Simulation summary

At the DFT-LDA level, C₅FeSe₅ (C2/c, monoclinic) (biaxially strained by +2% in the (100) plane, cell otherwise fixed) shows a directionally averaged hole effective mass (harmonic mean) of 1.210 m_e.